Computed values

1. LaIrAuSn2 (No. 129): r²SCAN reflectance (450 nm) 42 %, reflectance (550 nm) 47 %, reflectance (633 nm) 49 %, reflectance (650 nm) 50 %
2. TaV2Sn (P4/mmm): r²SCAN absorption of a small sphere in water (400 to 700 nm) 11 μm²/μm³, absorption of a small sphere in water (700 to 1350 nm) 3.1 μm²/μm³
3. La2Co2In2C (No. 12): r²SCAN volume 20.9 Å³ per atom
4. Ta3C (No. 59): r²SCAN volume 15.1 Å³ per atom